First-principles data

Al7Ag (C2/m) by r2SCAN → D_calc 3.813 g/cm3, average nearest-neighbor distance 2.818 Å, a 9.849 Å, b-axis lattice constant 5.679 Å, unit cell dimension c 4.891 Å, β angle of the conventional unit cell 109.2 deg